Within hybrid DFT (HSE06), YSc5Al4 [P4/mmm] is found to have a formation energy from the elements of -0.40 eV atom⁻¹.